Calculated properties

Crystal	Space group	Case	Theory	Remark	Result
co-substituted layered hexagonal AlN (no buckling allowed) with Si at a cation fraction of 4.17% and C at an anion fraction of 4.17%	-	stress-free, Al$_{46}$Si$_2$C$_2$N$_{46}$ SQS supercell, one configuration	PBEsol	not checked against measurements	a-axis lattice parameter 3.296 Å; c-axis lattice parameter 4.162 Å
Sn-substituted Ruddlesden-Popper Sr$_5$Ti$_4$O$_{13}$ (1 Sn on Ti sites per 2 f.u.)	-	stress-free, space group P1, the ideal Ruddlesden-Popper cell's axes a ≤ b, single domain at 0 K and fixed strain	PBEsol	the same calculation in r2SCAN+rVV10 missed its lab check; a very soft mode makes the permittivity uncertain along one axis; functionals disagree on whether it's polar; the cell is polar, so this may be a frozen ferroelectric's response	Tr(ε$_{static}$)/3 272; ε$_s$ along a 371; static dielectric constant along b 392; c-axis static dielectric constant 52.5
hydroxylated α-Al$_2$O$_3$(0001) with 15.3 bridging OH per nm²	-	reaction O-H* + O-Y(OH)2* → (O)2Y(OH)* + H2O (condensation; following O-H* + YCp3 → O-Y(C5H5)2* + CpH and then O-Y(C5H5)2* + H2O → O-Y(C5H5)(OH)* + CpH and then O-Y(C5H5)(OH)* + H2O → O-Y(OH)2* + CpH; the grafted Y is bonded to one O and two OH of the surface), simulation cell of area 1.37 nm²	r²SCAN+rVV10	not checked against measurements	barrier height ΔE‡ 0.63 eV; reverse energy barrier from the product state before desorption 0.02 eV; overall ΔE‡ including the desorption step (greatest rise from any state to any that follows it) 1.63 eV
C	Fd-3m	interstitial Mg, charge -2, no free-carrier scattering, 1e20 defects/cm³	r²SCAN + T-matrix and Boltzmann transport	this method missed its lab check on dopants that give free carriers	lattice thermal conductivity at 300 K with defect scattering from force-constant changes only (defect mass neglected) 524 W/m·K
bilayer of SnSSe (Se-Sn-S from the bottom) on PtSe$_2$ in AbC BaC stacking	-	site letters run upward, cations lowercase and anions uppercase, layers constrained to equal in-plane lattice constants	r²SCAN+rVV10	not checked against measurements	valence band edge vs. the vacuum level above the top surface (at 0.34 of the way along Γ→K) -6.201 eV; proportion of the valence-band-edge state localised in layer 1 from the bottom 87 %; proportion of the valence-band-edge state localised in layer 2 from the bottom 13 %; vacuum-aligned CBM at M (top-side vacuum reference) -5.334 eV; CBM weight on layer 1 from the bottom 5 %; CBM weight on layer 2 from the bottom 95 %
amorphous mixed oxide of indium, gallium and zinc in the atomic proportions 3:2:1	-	In atom (bonded to 6 O at 2.15 to 2.30 Å), non-defective cell, melt-quench realization 8	HSE06 on r²SCAN geometries	such values missed their lab check, which had only other elements; a learned potential made the glass	quadrupole coupling constant C_Q of ¹¹⁵In 144 MHz
amorphous indium gallium oxide with an atomic In:Ga ratio of 1:2	-	O atom (bonded to 2 In and 2 Ga; 2.50 Å from the defect) at an O vacancy holding one H (charge -1; as H on metal; the missing O was bonded to 3 In and 1 Ga; nearest metals Ga at 1.8 Å, In at 2.2 Å, In at 2.4 Å, In at 2.7 Å and Ga at 2.8 Å)	HSE06 on r²SCAN geometries	such values missed their lab check; a learned potential made the glass; metals trap two of the electrons, and in HSE06 such forms are almost never as stable as charge +1; includes a lasting rearrangement of the glass	nuclear quadrupole coupling constant C_Q of ¹⁷O 3.49 MHz
the reaction SiH2Cl2* → SiHCl2* + H* on Si-terminated Mo3Si(110) precovered with 8.9 Cl per nm²	-	1.35 nm² cell	r²SCAN+rVV10//rev-vdW-DF2	the same calculation in rev-vdW-DF2 missed its lab check on clean surfaces' barriers; it may split as it lands; the barrier may be too low, as DFT didn't follow the whole path	intrinsic activation energy of the surface step, from the adsorbed reactant 2.03 eV
gas-phase dissociation Ti(C5Me5)H3⁻ → TiH3 + C5Me5⁻	-	-	ωB97M-V//ωB97X-D3(BJ)	not checked against measurements	0 K dissociation energy 3.63 eV
m-ZrO$_2$ (001) slab in vacuum (P21/c, 6 cation layers)	-	2×1, no adsorbates, 2 N_O + 1 V_O / 54 Å², dopants in cation layer 2 counted from the surface	r²SCAN+rVV10	not checked against measurements; includes a move of the O vacancy to the surface; the k-mesh can miss a band edge	ionization potential (IP) at the face nearest the dopants 6.52 eV; ionisation energy of the far face 7.77 eV; electron affinity (E$_{vac}$ − E$_C$), near-dopant face 2.69 eV; surface electron affinity on the side of the slab furthest from the dopant atoms 3.94 eV; calculated band-gap energy (counting any surface states) 3.83 eV
wurtzite-phase ZnO(0001) ALD starting surface with 5.6 bridging hydroxyls (OH) per nm²	-	reaction O-Sn(iPr)(NMe2)2* + H2O → O-Sn(iPr)(NMe2)(OH)* + HNMe2 (co-reactant's ligand exchange; following O-H* + Sn(iPr)(NMe2)3 → O-Sn(iPr)(NMe2)2* + HNMe2; the grafted Sn is bonded to one O and one OH of the surface), surface supercell of 1.08 nm²	transition-state theory on rev-vdW-DF2//r²SCAN+rVV10	r2SCAN+rVV10 missed its lab check on barriers; a higher saddle may lie on the way; a lower path may exist; the barrier may be largely the molecule's release from another site; the polar slab has an unscreened field	log10 of the number of barrier crossings per second per free site from the gas at 1 Torr, 200 °C 2.4; log10 of the number of barrier crossings per second per free site from the gas at 1 Torr, 300 °C 2.4; log10 of the number of barrier crossings per second per free site from the gas at 1 Torr, 400 °C 2.3; lg(k/s⁻¹), adsorbed state → TS, at 100 °C 0.9; lg(k/s⁻¹), adsorbed state → TS, at 200 °C 3.6; lg(k/s⁻¹), adsorbed state → TS, at 300 °C 5.3
the aqueous equilibrium [Ce(C2H4O2)(OH)(H2O)7]³⁺ ⇌ [Ce(C2H3O2)(OH)(H2O)6]²⁺ + H2O + H⁺	-	ligand, in any protonation state: acetate	LC-ωPBE-D3(BJ)/SMD//B3LYP-D4 with no outer waters and a literature proton hydration energy	the same calculation in ωB97M-V/SMD missed its lab check; the method's mean absolute error on like measurements is 4.1 log units	acidity constant pK_a at 25 °C -6.4
elementary step Al(N(CH$_3$)$_2$)3(ads) → Al(N(CH$_3$)$_2$)2(ads) + N(CH$_3$)$_2$(ads) on F-precovered RuAl(100) (Al termination, 11.2 F nm⁻²)	-	A = 1.61 nm²	harmonic transition-state theory on rev-vdW-DF2	this method missed its lab check on clean surfaces' barriers; the layer rearranges into a higher form than its reference, and a lower one may exist; the barrier may be too high, as the path starts above the reactants' lowest state; the search may have missed a lower arrangement of the layer; may be too fast, as any rise to the separated fragments isn't counted	log10 k$_{fwd}$ (s⁻¹) at 200 °C 2.5; log10 k$_{fwd}$ (s⁻¹) at 300 °C 4.8; log10 k$_{fwd}$ (s⁻¹) at 400 °C 6.3
zinc-blende InP	F-43m	Mg on In's site next to interstitial H, charge 0, C3v symmetry, local vibrational mode: the 8th highest of 8, 2-fold degenerate, in a phonon gap	r2SCAN	its lab check passed, but had no case like this; the cell may be too small	deuterium isotopic shift Δν in the harmonic approximation (D substituted for the defect H) -3.5 cm-1; H/D wavenumber ratio in the harmonic approximation on deuteration of the defect 1.018; Δω$_{harm}$ (²⁴Mg → ²⁶Mg at the defect Mg) -1.6 cm-1
AsGa	-	fluorine-on-arsenic substitution (FAs), total magnetic moment 1 μB for q = +1 and 0 μB for q = 0	HSE06 + one-dimensional multiphonon theory	one charge is never the lowest (negative U); it has rearranged away from the named sites; one vibration describes it poorly; other routes probably dominate; such values missed their lab check badly, and real capture can be far faster	electron trapping cross-section at 300 K, direct multiphonon mechanism, trap charge +1 before capture 9e-15 cm²; electron trapping cross-section at 150 K, direct multiphonon mechanism, trap charge +1 before capture 3.6e-15 cm²; electron trapping cross-section at 450 K, direct multiphonon mechanism, trap charge +1 before capture 1.1e-14 cm²; electron capture coefficient C$_n$ at 300 K by direct multiphonon capture, initial charge state +1 4.3e-07 cm³/s; E$_σ$ for electron capture near 300 K, initial charge state q = +1 0.02 eV
the third transition state in the aqueous cleavage of the Si-Ge bond of Si(SiH3)2(OH)-GeH3 (a cluster model of SiGe) by OH⁻	-	3 further explicit waters, etchant at 1 mol/L, associative path; at this point: H transfer	ωB97M-V/SMD//B3LYP-D4	-	IAO partial charge of the central Si 1.08 e; IAO-derived partial atomic charge on the Ge being displaced -0.07 e
amorphous In-Ga-Zn oxide (In:Ga:Zn = 1:4:1)	-	O atom (bonded to 1 In and 2 Ga; 2.71 Å from the defect) at an O vacancy holding one H (charge -1; as H on metal; the missing O was bonded to 3 Ga; nearest metals Ga at 1.6 Å, Ga at 1.7 Å, Ga at 2.1 Å, Ga at 3.4 Å and Ga at 3.5 Å)	LAK on r²SCAN geometries	such values missed their lab check; a learned potential made the glass; metals trap two of the electrons, and in HSE06 such forms are almost never as stable as charge +1	nuclear quadrupole coupling constant C_Q of ¹⁷O 3.40 MHz
RuCl₄* → RuCl₃* + Cl* on CsCl-type RuSi(110), Ru/Si termination, 4.1 N(CH₃)₂ per nm² precoverage	-	0.97 nm² cell	r²SCAN+rVV10//rev-vdW-DF2	the same calculation in rev-vdW-DF2 missed its lab check on clean surfaces' barriers; the saddle has no imaginary mode on a rigid slab; the surface itself rearranges; the layer rearranges into a higher form than its reference, and a lower one may exist; any barrier to entering the layer is left out; may be bound too weakly, as this method favours another spin	energy of the activated complex relative to the reactant in the gas phase -1.27 eV
Mo on the Co site at the Σ11 (113)[1-10] symmetric tilt grain boundary in fluorite CoSi$_2$	-	one segregated atom for every 0.94 nm² of boundary	r2SCAN	not checked against measurements; the fracture surfaces are metastable; the host has moments that may be an artifact	free-surface segregation energy from its most stable form, off the lattice sites beside an empty Co site, in bulk CoSi2 (negative if bound) (solute left where the cleavage finds it) -1.45 eV
cyclo[CH$_2$CH$_2$CH$_2$CH$_2$CH$_2$] adsorbate on Al-terminated D023-ZrAl$_3$(110)	-	-	optB88-vdW//rev-vdW-DF2	the same calculation in rev-vdW-DF2 missed its lab check	binding energy to the surface (negative if bound) -0.48 eV; reaction energy of formation from gaseous CH$_4$ and gaseous H$_2$ 3.00 eV
amorphous mixed oxide of indium, gallium and zinc in the atomic proportions 2:3:1	-	O atom (bonded to 3 In; 3.11 Å from the defect) at interstitial H (charge -1; as H on metal; nearest metals Zn at 1.7 Å, Zn at 2.0 Å, In at 2.4 Å, In at 2.8 Å and Ga at 3.6 Å)	LAK on r²SCAN geometries	such values missed their lab check; a learned potential made the glass; usually not the lowest form at this charge; includes a lasting rearrangement of the glass	nuclear quadrupole coupling constant C_Q of ¹⁷O 3.73 MHz
rhombohedral AlLaO$_3$	-	iron-on-aluminum substitution (FeAl), lowest-energy structure taken separately for each charge	HSE06	the spin is unsure; not checked against measurements	transition level ε(1+/0) measured from the VBM 1.02 eV
thermal (plasma-free) ALD of Co on Co(0001), CoCl$_2$ + SiH(CH$_3$)$_3$ chemistry	-	doses: 10 Pa for 2 s then 100 Pa for 10 s, with 5 s purges	a mean-field microkinetic model on r²SCAN+rVV10//rev-vdW-DF2 (worse than guessing on published processes)	this model missed its lab check; growth may be false or begin too cold, as the functionals may put it too far downhill; saturation is unsure, as dense layers rebuild the surface; no growth of Co, with solid C favoured	net growth per cycle (GPC) of Co at 300 °C 0.035 atoms/nm²
gas-phase dissociative ionization e⁻ + MnCp(CO)2(N2) → Mn(CO)2(N2) + Cp⁺ + 2 e⁻	-	-	ωB97M-V//ωB97X-D3(BJ)	the double hybrid and the other functionals disagree	reaction threshold energy from thermochemistry at 0 K 12.57 eV